{"formula": "NbMoAl6", "sg": "P4/mmm, No. 123", "case": "at 16 gigapascals", "xc": "r2SCAN meta-GGA", "a-axis lattice constant [Å]": 3.693, "cell length c [Å]": 8.186, "ρ [g/cc]": 5.217, "average distance from each atom to its closest neighbor [Å]": 2.611, "mean Mo-site bond distance (CN = 12) [Å]": 2.697}
{"formula": "Hf4SnGeSi2O16", "sg": "P-4m2, No. 115", "case": "(001)-plane biaxial strain: +1.5%", "xc": "DFT (PBE)", "a-axis lattice constant [Å]": 6.807, "cell length c [Å]": 6.236, "ρ [g/cc]": 6.997, "average distance from each atom to its closest neighbor [Å]": 1.817, "min. Si–1NN distance [Å]": 1.653, "maximum first-shell bond length around silicon [Å]": 1.659}
{"formula": "In2SeS", "case": "ultrathin sheet, uniaxial strain of +1.2% parallel to the shortest primitive vector", "xc": "DFT (PBE)", "a-axis lattice constant [Å]": 4.036, "cell length b [Å]": 20.63, "average distance from each atom to its closest neighbor [Å]": 2.592, "out-of-plane distance between the outermost atoms [Å]": 5.485, "min. Se–1NN distance [Å]": 2.661, "maximum first-shell bond length around selenium [Å]": 2.676}
{"formula": "10H-zinc(II) sulfide", "case": "starting from P63mc structure 1", "xc": "r2SCAN meta-GGA", "a-axis lattice constant [Å]": 3.809, "cell length c [Å]": 31.11, "ρ [g/cc]": 4.139, "average distance from each atom to its closest neighbor [Å]": 2.332, "minimum distance from Zn to any other atom [Å]": 2.332, "experiment": "a = 3.824, c = 31.2 Å (wurtzite 10H); ZnS (wurtzite, P63mc): density = 4.102 g/cm³"}
{"formula": "InGaAl2N4", "sg": "Cm, No. 8", "case": "(001)-plane biaxial strain: -2%", "xc": "DFT (PBEsol)", "a-axis lattice constant [Å]": 11.66, "cell length b [Å]": 3.159, "cell length c [Å]": 5.640, "ρ [g/cc]": 5.272, "average distance from each atom to its closest neighbor [Å]": 1.912, "min. Al–1NN distance [Å]": 1.854}
{"formula": "Cd4HfSnO8", "sg": "P2/m, No. 10", "case": "(010)-plane biaxial strain: -1%", "xc": "DFT (PBE)", "a-axis lattice constant [Å]": 5.554, "cell length b [Å]": 3.261, "cell length c [Å]": 10.19, "ρ [g/cc]": 7.871, "average distance from each atom to its closest neighbor [Å]": 2.144, "min. Cd–1NN distance [Å]": 2.246}
{"formula": "HfTiGe2O8", "sg": "Pm, No. 6", "case": "ε_[010] = +0.8%, uniaxial", "xc": "DFT (PBEsol)", "a-axis lattice constant [Å]": 6.011, "cell length b [Å]": 3.808, "cell length c [Å]": 8.849, "ρ [g/cc]": 4.095, "average distance from each atom to its closest neighbor [Å]": 1.815, "min. O–1NN distance [Å]": 1.745}
{"formula": "zinc blende SnGe", "case": "at 6 gigapascals", "xc": "DFT (PBE)", "a-axis lattice constant [Å]": 6.006, "ρ [g/cc]": 5.866, "average distance from each atom to its closest neighbor [Å]": 2.601, "min. Ge–1NN distance [Å]": 2.601, "maximum first-shell bond length around germanium [Å]": 2.601, "relative change in volume ΔV/V_0 [%]": -9.820}